Calculated properties

hybrid DFT (HSE06) run on YP3O9 (C2221) finished: calculated smallest direct gap = 7.61 eV, calculated energy gap including spin-orbit interaction = 7.61 eV
DFT (r2SCAN) run on Ag2Ru2O7 (Imma) finished: density = 6.85 g/cc, crystal binding energy relative to isolated atoms = 4.21 eV/atom, density of states at the Fermi level = 0.381 per eV per atom
r²SCAN+rVV10 run on GaCr8Te16 (P-3m1) finished: volume per atom = 26.1 Å³ per atom
DFT (PBEsol) run on Ti6TlB11 (R-3m) finished: ΔHf = -1.01 eV/atom
HSE06+D3 run on Ag2SiTe2Se (Cmc21) finished: calculated smallest direct gap = 1.64 eV, calculated energy gap including spin-orbit interaction = 1.21 eV, density = 5.94 g/cc, energy relative to competing phases = 78 meV atom⁻¹
DFT (r2SCAN) run on indium orthovanadate (InVO4) (Cmcm) finished: density = 4.69 g/cc, energy relative to competing phases = -44 meV atom⁻¹, crystal binding energy relative to isolated atoms = 5.35 eV/atom; vs measured: InVO4 (phase not stated): density 4.61 g/cm³ (crystalline phase)
DFT (r2SCAN) run on Ni24Zn8N7 (Pm-3m) (remark: the magnetic order is undecided) finished: maximum local moment m_max = 0.24 μB, Js = 0.12 T, absolute DOS spin polarization at EF = 57 %, energy change from FM to the most stable non-FM ordering = 2 meV per magnetic atom
the study of adsorption in the RPA (on RPBE's orbitals and structures) run on CaTaN2 (R-3m), (10-14) slab, sites: 2 finished: RPA energy of atop CO relative to its most stable non-atop site = 0.29 eV
DFT (r2SCAN) run on ScZn2 (P6/mmm), elements: metals finished: lowest antisite pair formation energy = 2.31 eV
DFT (r2SCAN) run on Ti5AlBi3 (P63/mcm) finished: ΔHf = -0.24 eV/atom
DFT (r2SCAN) run on perovskite samarium scandium oxide, (112) slab finished: surface energy = 1.37 J/m2
DFT (r2SCAN) run on AgMg2InS4 (Pmn21) finished: bulk modulus = 59 GPa
hybrid DFT (HSE06) run on GdIn3Ga8F36 (P3) finished: calculated VBM–CBM gap = 7.22 eV
DFT (r2SCAN) run on MnGaN2 (Pna21) finished: magnetic moment = 0.00 Bohr magnetons per atom
DFT (r2SCAN) run on BeCN2 (Pmma), neutral Be vacancy (V_Be) finished: net moment change per monovacancy (ΔM_vac) = 0.00 μB
DFT (PBEsol) run on IrTa3W2CN3 (Pmm2) finished: calculated VBM–CBM gap = 0.00 eV
DFT (r2SCAN) run on Pb2Zr11N10 (P-3m1) finished: volume per atom = 14.1 Å³ per atom
r²SCAN+rVV10 run on Zn2InAl3Se8 (C2) finished: volume per atom = 24.4 Å³ per atom
r²SCAN+rVV10 run on NdCoSi (P4/nmm) finished: Wulff-shape surface energy Σγ_hkl A_hkl/ΣA_hkl = 1.17 J/m2, relative area of the most exposed facet family in the Wulff construction = 50 %, particle flatness (Wulff model) = 2.28, degree of elongation of the equilibrium particle shape = 1, 5 nm particle formation energy = -0.458 eV/atom
DFT (r2SCAN) run on CrSi2P4 (R3m) finished: maximum local moment m_max = 1.83 μB, Js = 0.00 T, energy change from FM to the most stable non-FM ordering = -106 meV per magnetic atom
DFT (r2SCAN) run on Pb8Tc2O11 (P4/nnc) finished: maximum local moment m_max = 1.85 μB, Js = 0.00 T, energy change from FM to the most stable non-FM ordering = -125 meV per magnetic atom
DFT (r2SCAN) run on Hf3Pt2CuInSn2 (Imm2) finished: bulk modulus = 137 GPa
r²SCAN+D4 run on Sb4Te (C2/m) finished: density = 6.38 g/cc, energy relative to competing phases = 38 meV atom⁻¹, density of states at the Fermi level = 0.13 per eV per atom
r²SCAN+rVV10 run on In4Se5S (I-4m2), interstitial Cu (remark: may include the filling of a band) finished: binding energy of an extra copper atom to the host lattice = 0.44 eV